DFT results

We ran PBE0-1/3 on Hg₂Sn₄SeS₂Te₃ in Pm (remark: doubtful: it includes the strain energy of another functional's geometry) and found that its energy of mixing from Sn4Hg2S3Te3 and Sn4Hg2Se3Te3 in the Pm structure is 3.213 meV/atom.